{"compound": "baddeleyite-type hafnia", "system": "defect pair of Ti incorporated on the Hf sublattice and a Li interstitial defect, net spin 0 μB at charge +1 and 1 μB at charge 0", "method": "HISS + one-dimensional multiphonon theory with HSE06 coupling", "remark": "from an extrapolated curve; other routes probably dominate; depends on where the coupling is taken; such values missed their lab check badly, and real capture can be far faster", "direct multiphonon capture cross-section at 300 K (electron capture at charge +1) [cm²]": 1.1e-19}
{"compound": "LaF3 (0001)", "system": "ligand transfer F* + HfCl4 → Cl* + HfFCl3, which hands Cl to a top La atom (originally bonded to 9 F), 1.33 nm² cell", "method": "r2SCAN+rVV10", "remark": "this method missed its lab check on barriers; a higher saddle may lie on the way; a lower path may exist", "activation barrier (from the adsorbed state) [eV]": 0.56, "transition-state energy (relative to the separated reactants) [eV]": -1.49, "reverse barrier (from the adsorbed products) [eV]": 0.66, "overall barrier (largest rise from any state to a later one, desorption included) [eV]": 1.81}
{"compound": "one Ag atom filling a single Al vacancy in the top atomic layer of the Al-terminated (100) facet of NiAl", "method": "rev-vdW-DF2", "remark": "this method missed its lab check on pure metals; the clean slab may be magnetic", "substitution energy (Ag taken from solid Ag, Al returned to solid Al) [eV]": 0.10}
{"compound": "clean α-Al2O3(0001)", "system": "Cl atom (bonded to W; Cl-W 2.27 Å) of intact adsorbed WOCl4, coverage 0.73 per nm²", "method": "PBEsol ΔSCF on r2SCAN+rVV10 geometries", "remark": "its lab check passed, but had no case like this; partly dissociated, with a bond stretched by over 18%; at best metastable, as a reacted form is lower; a bond of the surface opens; less sure, as electrons probably drifted into a level that the hole pulls down", "core-level Cl 2p3/2 binding energy (from the vacuum level of the adsorbate-free surface, calibrated to one measured line) [eV]": 204.75}
{"compound": "Ta on Ru's site in amorphous Ru70Ta30", "system": "mean over sites", "method": "RPBE on r2SCAN geometries", "remark": "not checked against measurements; a learned potential made the glass; only 1 site gave a value; sites were chosen for an easy hop of the host's atom", "binding energy to a neighbouring Ru vacancy (positive if they attract) [eV]": 0.15, "barrier to hop into a neighbouring Ru vacancy [eV]": 0.40}
{"compound": "MgBr2 on HfSe2 in antiparallel stacking halfway between AbC AcB and AbC BaC", "system": "sites lettered from the bottom, anions in capitals, strained to a common lattice", "method": "HSE06-D3(BJ) on r2SCAN+rVV10 geometries", "remark": "not checked against measurements", "electrostatic potential step (vacuum above minus below) [mV]": 72.6}
{"compound": "the transition state for diffusion of Cl into the Ti(0001) surface", "system": "1.9 Cl atoms/nm², between its most stable site up to 2.15 Å deep and that 2.15 to 4.3 Å deep", "method": "rev-vdW-DF2", "remark": "magnetic, but relaxed without spin; a whole plane shifted sideways, so it may depend on the slab's size", "largest displacement of a host atom [Å]": 0.95, "strain energy of the host lattice [eV]": 2.22}
{"compound": "6L WS2 stack with AbA BcB CaC BcB AbA BcB stacking", "system": "sites lettered from the bottom, anions in capitals", "method": "HSE06 on r2SCAN+rVV10 geometries", "remark": "not checked against measurements", "valence band maximum relative to the vacuum above (at Γ) [eV]": -5.493, "share of the valence band maximum on layer 1 from the bottom [%]": 3, "share of the valence band maximum on layer 2 from the bottom [%]": 20, "share of the valence band maximum on layer 3 from the bottom [%]": 38, "share of the valence band maximum on layer 4 from the bottom [%]": 27, "share of the valence band maximum on layer 5 from the bottom [%]": 10}
{"compound": "Ga-Zn-O in the amorphous phase (Ga:Zn at. ratio 1:2)", "system": "Zn atom (bonded to 4 O at 1.93 to 2.09 Å), defect-free, quenched sample 6", "method": "r2SCAN meta-GGA", "remark": "such values missed their lab check; a learned potential made the glass; the sign means little, as η is near 1", "quadrupole coupling C_Q of ⁶⁷Zn [MHz]": 15.7, "field-gradient asymmetry η": 1}
{"compound": "one oxygen atom introduced into the amorphous Zr41Si11N48 structure", "system": "mean over cells, without zero-point energy", "method": "RPBE on rescaled r2SCAN geometries", "remark": "not checked against measurements; a most stable site has a host atom moved to another place, and a lower one may have been missed; the glass itself settled at a site, which makes this unsure; a site's energy may be too low, if the glass itself settled; a learned potential made the glass", "solution energy at the most stable site (per atom, from triplet O2 gas) [eV]": -4.48}
{"compound": "H3O⁺-driven hydrolytic Si–O bond breaking in aqueous solution for Si(CF3)(OH)2–OSiH3, a cluster model of a low-k film or silane monolayer", "system": "3 further explicit waters, etchant at 1 mol/L, associative path", "method": "PBE0-D3(BJ)/SMD//B3LYP-D4", "remark": "this method missed its lab check; the change with temperature is unreliable; probably too high, as the hydronium must stay beside the bond", "log10 of the Eyring rate per bond in s⁻¹ (80 °C, 1 mol/L of etchant)": -1.5, "log10 of the Eyring rate per bond in s⁻¹ (160 °C, 1 mol/L of etchant)": -0.8}
{"compound": "initially bare Si0.5Ge0.5(100), with buckled dimers (p(2×2)), after adsorbing 9.8 Cl per nm²", "system": "reaction HCl(g) → Cl(surface) + 1/2 H2(g), 1.23 nm² cell", "method": "r2SCAN+rVV10", "remark": "this method missed its lab check on metals; a rebuilt layer, which a real surface needn't reach; one random arrangement of the alloy", "mean reaction energy (from zero up to this coverage) [eV]": -1.29}
{"compound": "AlP (F-43m) at 6.25% C occupancy of the Al site (1.5×10²¹ C atoms per cm³)", "system": "periodic array of neutral dopants, at the undoped r2SCAN lattice, no spin-orbit coupling", "method": "r2SCAN meta-GGA", "remark": "not checked against measurements", "calculated mean energy of the minority-spin impurity band in the gap (above the valence band edge) [eV]": 1.80, "calculated bottom of the minority-spin impurity band in the gap (above the valence band edge) [eV]": 1.55, "calculated top of the minority-spin impurity band in the gap (above the valence band edge) [eV]": 1.90, "filling of the minority-spin impurity band in the gap [%]": 10, "share on C of the minority-spin impurity band in the gap [%]": 22, "share on C's neighbors of the minority-spin impurity band in the gap [%]": 38}
{"compound": "SiO2(101) surface (α-cristobalite) bearing 4.9 OH/nm² as single silanols", "system": "reaction O-ZnMe* + H → O-Zn* + CH4 (ligand's removal by a hydrogen atom; following O-H* + ZnMe2 → O-ZnMe* + CH4; the grafted Zn is bonded to one O of the surface), 1.63 nm² cell", "method": "transition-state theory on RPBE//r2SCAN+rVV10", "remark": "not checked against measurements", "log10 of the rate of crossing the barrier in s⁻¹ (from the gas at 1 Torr, per free site, 100 °C)": -1.8, "log10 of the rate of crossing the barrier in s⁻¹ (from the gas at 1 Torr, per free site, 200 °C)": -0.4, "log10 of the rate of crossing the barrier in s⁻¹ (from the gas at 1 Torr, per free site, 300 °C)": 0.6, "log10 of the rate of crossing the barrier in s⁻¹ (from the gas at 1 Torr, per free site, 400 °C)": 1.2}
{"compound": "gaseous Mo(OOH)Br3", "method": "PW6B95-D3(BJ)//ωB97X-D3(BJ)", "remark": "the singlet is spin-contaminated, so the true gap may be twice this", "energy of the singlet relative to the triplet [kJ/mol]": 30.7}
{"compound": "Pt(111) (clean surface)", "system": "ordered monolayer of the alcohol C12H26O (R-OH → RO* + ½ H2, R = dodecyl), 4.28 molecules per nm², 2 per cell", "method": "r2SCAN+rVV10 on rev-vdW-DF2 geometries", "remark": "not checked against measurements", "reaction energy per molecule (from the uncoated surface and the gas, negative if favourable) [eV]": -0.61, "work function of the uncoated surface [eV]": 5.84}